fourth transition state in the aqueous oxidation of the Ge-Si bond of Ge(SiH3)2(OH)-SiH3 (a cluster model of SiGe) by H2O2, 3 further explicit waters, etchant at 1 mol/L, multistep oxidation; at this point: Ge-O forms and O-O breaks by B3LYP-D4/C-PCM → Ge–Si(leaving group) distance 4.928 Å, magnitude of the imaginary frequency ν‡ 311 cm-1, Ge-O distance (forming bond) 2.688 Å, entering group–reaction centre–leaving group angle 20 degrees
Si(111), with one H on each top Si atom, then modified (H replaced by I: 5.2 per nm²), recoil ejection of SiI from the surface, kick along the outward normal to the group SiI as a whole, which has 3 Si-Si bonds to the surface and whose Si lies 2.45 Å below the highest atom, 1.15 nm² cell at 0 K, one trajectory after a recoil of 29.17 eV, the departing fragment being the kicked atoms with any ligands that hung on them, less any that have broken away by r²SCAN molecular dynamics → Δz of the departing fragment at 64.91 fs 3.55 Å, Δz of the departing fragment at 74.87 fs 4.05 Å, Δz of the departing fragment at 124.79 fs 4.54 Å
reaction CoCl2* + Si* → CoCl* + SiCl* on Co/Si-terminated CoSi2(110) by harmonic transition-state theory on RPBE//rev-vdW-DF2 (remark: the saddle is only one stage's, and another may be higher; DFT didn't follow the whole path) → log10 of the forward rate constant in site⁻¹ s⁻¹ at 200 °C and unit coverages 8.2, log10 of the forward rate constant in site⁻¹ s⁻¹ at 300 °C and unit coverages 9.0, log10 of the forward rate constant in site⁻¹ s⁻¹ at 400 °C and unit coverages 9.6, lg(k_rev/s⁻¹) at 300 °C, site-normalised, unit coverages -3.8
an adlayer of CN on Al/Ru-terminated RuAl(110), 1.01 nm² cell by rev-vdW-DF2 (remark: not checked against measurements) → average formation energy per adsorbate at a coverage of 10.9 nm⁻², relative to gas-phase CH₄, NH₃ and H₂ 2.54 eV, average formation energy per adsorbate at a coverage of 11.8 nm⁻², relative to gas-phase CH₄, NH₃ and H₂ 2.73 eV
a free-standing (100) film of 6 cation layers cut from polar orthorhombic (Pca21) HfO2, polar axis c, 1×2 cell, bare, doped with 1 Ba for Hf and 1 O vacancy per 51 Å² cell, dopants in the outermost cation layer by r²SCAN+rVV10 (remark: not checked against measurements; the doped film is only metastable) → avg. effective CN of Ba 4.3, mean Ba–ligand bond length 2.624 Å, average q_Bader(Ba) 1.61 e, min. V_O–Ba spacing 1.94 Å, change in bond vectors far from the dopant atoms (mean) 0.02 Å
α-cristobalite SiO₂(101) slab bearing 4.9 single silanols (≡Si-OH) per square nanometer of surface, band of the Si-O stretch of OH bonded to Si (the higher in wavenumber of 2 such; one mode per cell) at the reacting site after the step Zn-O-H* + Hf(NMe2)4 → Zn-O-Hf(NMe2)3* + HNMe2 (earlier: ZnMe2 binds at O-H and loses Me as CH4, then H2O replaces the grafted group's Me with OH, releasing CH4), computational cell 1.6 nm² in area by PBEsol (remark: such values missed their lab check in r2SCAN+rVV10; the product may have lower forms) → harmonic frequency ω 978 cm-1
V_Ga near the a-Al₂O₃/a-InGaZnO₄ interface, 2.2 Å from interface 1 on the amorphous InGaZnO₄ side by r²SCAN (remark: one site in one model; a metastable level in HSE06; the glass itself may hold the carrier; includes a wider rearrangement of the stack; the same calculation in HSE06 missed its lab check) → thermodynamic transition level ε(+3/+2) relative to the valence band maximum of amorphous InGaZnO₄ 0.21 eV, thermodynamic transition level ε(+2/+1) relative to the valence band maximum of amorphous InGaZnO₄ 0.02 eV
initially clean monoclinic WO₃(001) with 3.7 O per nm² each replaced by 2 Br, reaction O(surface) + Br2(g) → 2 Br(surface) + 1/2 O2(g), periodic surface cell, 1.08 nm² in area by rev-vdW-DF2//r²SCAN+rVV10 (remark: not checked against measurements) → average reaction energy from zero to this coverage 0.78 eV
monoclinic (P21/c) ZrO2 with Al on 6.25% of the cation sites and compensating vacancies on 1.56% of the O sites, with the dopants filling adjacent cation planes in turn, normal to the polar phase's c axis, stress-free, Zr30Al2O63 cell by r²SCAN+rVV10 (remark: not checked against measurements) → VRH bulk modulus 173 GPa, shear modulus G (VRH) 79 GPa
second intermediate in the aqueous cleavage of the Si-O bond of Si(OSiH3)2(CH3)-OSiH3 (a cluster model of a low-k organosilicate) by HF with H3O⁺, 3 further explicit waters, etchant at 1 mol/L, its parts already together, associative path; at this point: adduct by ωB97M-V/SMD//B3LYP-D4 → Si-O Wiberg bond order (bond to the leaving group) 0.31, q_IAO(central Si) 1.80 e, charge of the departing O atom in the intrinsic atomic orbital basis -0.84 e, Wiberg index of the Si–F bond just formed 0.48
layered hexagonal (held flat) GaN with Be on 4.17% of the cation sites and Sn on 4.17% of the cation sites, stress-free, one quasi-random Ga44Be2Sn2N48 cell by LDA (remark: not checked against measurements) → unit-cell edge length a 3.270 Å, c-axis lattice constant 4.722 Å
the reaction CH3CH2OH* → CH2CH2OH* + H* on Ir(111) precovered with 2.5 Me-amd per nm², 1.61 nm² cell, Me-amd: N,N'-dimethylacetamidinate by optB88-vdW//rev-vdW-DF2 (remark: not checked against measurements) → reaction energy at infinite separation of the adsorbed species 0.28 eV
otherwise chlorine-covered, 2×1-reconstructed (001) surface of silicon, reaction F* + H* → HF(g) (recombinative desorption) at the two atoms of one dimer (Ge-F and Ge-H), simulation box cross-sectional area: 2.36 nm2 by r²SCAN+rVV10 → TS bond length of the new F-H bond 1.22 Å, TS bond length of the scissile Ge-H bond 1.83 Å, TS bond length of the scissile Ge-F bond 1.99 Å, saddle-point imaginary-mode frequency (lower bound) 1090 cm-1
bare Pt(111), C atom (in CH3; bonded to 3 H, and to Pt of the surface) of the adsorbed product of the step GaMe3 → GaMe2* + Me*, coverage 0.94 per nm² by r²SCAN on r²SCAN+rVV10 geometries (remark: the program warned about the relaxation's electronic state; the product may have lower forms) → atoms-in-molecules (AIM) charge on C in the ground state -0.14 e, final-state partial charge on C from Bader analysis, including the charge of the core hole -1.05 e, core-hole-induced increase in the adsorbate's Bader electron count (overestimates CT) 0.78
reaction Rh(MeCp)(chd)* → Rh(MeCp)* + chd* on Rh(111) precovered with 1.3 (MeCp) per nm², 1.57 nm² cell, chd: 1,3-cyclohexadiene by rev-vdW-DF2 (remark: the barrier may be too high, as the path starts above the reactants' lowest state; the saddle is mainly another motion than the bond's breaking) → length of the breaking Rh-C bond in the transition state 2.11 Å, imaginary frequency of the transition state (magnitude, rigid slab) 80 cm-1, net QTAIM charge on the adsorbate in the transition state -0.14 e, zero-point energy contribution to the forward activation barrier -0.11 eV
ion-pair production in the gas phase (e + SnF₄(PH₃) → SnF₃(PH₃)⁺ + F⁻ + e) by CCSD(T)//ωB97X-D3(BJ) (remark: not checked against measurements) → thermodynamic threshold energy at 0 K 9.07 eV
gas-phase formation of Al(CH₃S)(CH₃)₂ and H₂ from AlH(CH₃)₂ and CH₃SH by protonolysis by transition-state theory with Eckart tunneling on ωB97M-V//ωB97X-D3(BJ) (remark: this method missed its lab check on rates; overstated, as the saddle lies below the reactants) → log10(k∞/cm³ molecule⁻¹ s⁻¹) at 100 °C -14.7, log10(k∞/cm³ molecule⁻¹ s⁻¹) at 200 °C -14.6, log10(k∞/cm³ molecule⁻¹ s⁻¹) at 300 °C -14.5, log10(k∞/cm³ molecule⁻¹ s⁻¹) at 400 °C -14.4
zircon-type ZrSiO₄, silver substitutional on silicon by HSE06 → nearest-neighbor Ag-O distance (charge state +3) 1.85 Å, displacement of Ag from the lattice site in charge state +3 1.19 Å, nearest-neighbor Ag-O distance (charge state +2) 1.86 Å, displacement of Ag from the lattice site in charge state +2 1.11 Å, nearest-neighbor Ag-O distance (charge state +1) 1.87 Å, displacement of Ag from the lattice site in charge state +1 1.03 Å
pristine monoclinic HfO₂(1̄11), Cl atom (bonded to Cl, and to Hf of the surface) of intact adsorbed Cl2, adsorbate coverage of 0.76 per nm² by r²SCAN ΔSCF on r²SCAN+rVV10 geometries (remark: its lab check passed, but had no case like this; at best metastable, as a reacted form is lower; less sure, as electrons probably drifted into a level that the hole pulls down) → binding energy Eb of the chlorine 2p3/2 level with respect to the vacuum level of the surface without adsorbates (calibrated to one measured line) 206.32 eV
wet-etch step in which H₃PO₄ in water breaks the Hf-O bond of the HfO₂ cluster model HfF₃-OHf(OH)₃, 3 addl. explicit H2O, 1 M etchant, alt. path (not lowest found), ligand association at the metal first by LC-ωPBE-D3(BJ)/SMD//B3LYP-D4 (remark: this method missed its lab check; the metal has fewer neighbors than in many solids, so may react far more easily than its film; the metal may hold too few waters; ωB97M-V's barriers on metals are below measured ones; forms with a further bridge, which can be much lower, were left out) → ΔG‡ at 25 °C (maximum rise in G from the reactants or any prior minimum) 54.5 kJ/mol
P21/c ZrO₂ co-doped with 3.12% Al on the cation sublattice and 1.56% H on the anion sublattice, σ = 0, single SQS configuration, Zr₃₁AlO₆₃H by LDA → one third of the trace of the static dielectric tensor at fixed strain 19.0, lowest principal clamped static permittivity ε^S 15.6, intermediate principal clamped static permittivity ε^S 19.9, largest principal static dielectric constant at fixed strain 21.5
HfB₂ (P6/mmm, #191), fluorine interstitial migration, fast-diffusion direction, parallel to the (001) plane by r²SCAN + harmonic transition-state theory (remark: not checked against measurements; most of the impurity would be trapped at vacancies, so a measured diffusivity would be lower) → log₁₀[D(100 °C)/(m² s⁻¹)] -25.6, log₁₀[D(400 °C)/(m² s⁻¹)] -16.9, log₁₀[D(800 °C)/(m² s⁻¹)] -12.8, diffusion Ea (local Arrhenius slope, 400 °C) 1.45 eV, base-10 logarithm of the Arrhenius prefactor for diffusion in m²/s at 400 °C -6.0
the reaction Al(CH3)2Cl* → Al(CH3)Cl* + CH3* on Al-terminated Al3Ta(110) precovered with 7.2 Br per nm², 1.4 nm² cell by r²SCAN+rVV10//rev-vdW-DF2 (remark: the same calculation in rev-vdW-DF2 missed its lab check on clean surfaces' barriers; the barrier may be far too high, as the path may not begin at the reactant's lowest pose; the surface itself rearranges; counts from the reactant's rearranged layer; the top may be too high, as its layer is in a higher form than the reactant's; may include a further rebuilding of the surface; it binds differently on the clean surface; the clean surface's value is doubtful) → transition-state energy relative to that on the clean surface, both referenced to the gas phase 1.93 eV
the reaction Ta(CH3O)4(NH2)* → Ta(CH3OH)(CH3O)3(NH)* on N-terminated ε-TaN(10-11) by optB88-vdW//rev-vdW-DF2 (remark: the same calculation in rev-vdW-DF2 missed its lab check; a bond is so stretched that an adsorbate may be little more than its pieces) → intrinsic activation energy of the surface step, from the adsorbed reactant 1.29 eV
F on O's site in amorphous In-Ga-Zn oxide (In:Ga:Zn = 1:2:1), mean over sites by r²SCAN (remark: a learned potential made the glass; not checked against measurements; a lower hop is often missed; one hop doesn't show how mobile it is) → lowest single-hop migration barrier of F, charge +1 1.74 eV
gallium zinc oxide (amorphous, 1 Ga per 2 Zn), O atom (bonded to 1 Ga and 3 Zn; 2.94 Å from the defect) at an O vacancy holding one H (charge +1; as H on metal; the missing O was bonded to 1 Ga and 3 Zn; nearest metals Zn at 1.7 Å, Zn at 2.3 Å, Zn at 2.5 Å, Zn at 2.6 Å and Ga at 3.3 Å) by HSE06 on r²SCAN geometries (remark: such values missed their lab check; a learned potential made the glass; includes a lasting rearrangement of the glass) → oxygen-17 quadrupolar coupling C_Q -0.74 MHz
aqueous [Y(C2H5O7P2)(H2O)6], square antiprismatic, singlet, ligand bound by 2 phosphoryl O, protonated at alcohol O and phosphoryl O; ligand, in any protonation state: 1-hydroxyethane-1,1-diphosphonate by ωB97M-V/SMD//B3LYP-D4 with no outer waters → lowest yttrium–phosphoryl O Wiberg bond order 0.42, maximum Y–O_phosphoryl Wiberg bond order to the ligand 0.49, lowest Y–H2O bond order (Wiberg) 0.28, highest WBI among the Y–H2O bonds 0.32
NiAl (Pm3̄m, #221), random substitution of aluminum by niobium, Mott two-current model, 11.8 in every 100 lattice sites, equivalent to 24% of Al sites, spins initialized ferromagnetically, lattice vibrations neglected, direction-averaged by r²SCAN + Kubo-Greenwood on PBEsol geometries (remark: spin mixing could raise it; this functional tends to overestimate metals' moments) → residual resistivity ρ0 114 uOhm cm, residual electrical resistivity normalized by defect concentration 9.7 μΩ cm per % of sites
clean W(110), band of the W-O stretch of O bonded to C and W (mixed with the symmetric W-C stretch of C bonded to Mo, O and three W; 2 modes per cell) at the reacting site after the step Mo(CO)6 → Mo(CO)5* + CO*, computational cell 1.1 nm² in area by r²SCAN+rVV10 (remark: not checked against measurements; the product may have lower forms) → IR band intensity per simulation cell (electric field along the surface normal) 0.4 km/mol
amorphous In-Ga-Zn oxide (In:Ga:Zn = 5:1:3), In atom (with a share of the trapped electrons; neighbours O at 2.11, 2.34, 2.43 and 2.64 Å; nearest metal In at 2.97 Å; 1.62 Å from the defect) at an O vacancy holding one H (charge -1; as H on metal; the missing O was bonded to 3 In and 1 Zn; nearest metals In at 1.6 Å, In at 2.0 Å, Zn at 2.1 Å, In at 2.7 Å and In at 3.4 Å) by LAK on r²SCAN geometries (remark: such values missed their lab check, which had only other elements; a learned potential made the glass; it may ionize in a larger cell; metals trap two of the electrons, and in HSE06 such forms are almost never as stable as charge +1) → C_Q(¹¹⁵In) -356 MHz, quadrupolar asymmetry parameter ηQ 0.47
InGaZnO₄ (P2/m, #10), magnesium-fluorine pair (Mg_Zn–Fᵢ), ordered cation arrangement, net magnetization 1 μB (q = 0), 0 μB (q = -1) by r²SCAN (remark: the same atoms are lower as another defect; this method missed its lab check) → (-/0) CTL above the VBM 0.17 eV, (-/0) CTL below the CBM 1.62 eV
V_As with 2 H added near the interface of Al₂O₃ on Ga-terminated GaAs(001), d = 1.7 Å into GaAs, measured from interface 1 (Al₂O₃ on the upper, cation-terminated (001) face of GaAs) by HISS (remark: one site in one model; one charge is only metastable; the passivant doesn't stay bonded at the defect; the defect moves or rebonds away from this site; includes a wider rearrangement of the stack; its depth differs with its charge; the same calculation in HSE06 missed its lab check) → Fermi level position above the GaAs VBM where the stable charge state changes between +3 and +1 -0.44 eV, Fermi level position above the GaAs VBM where the stable charge state changes between +2 and +1 -1.64 eV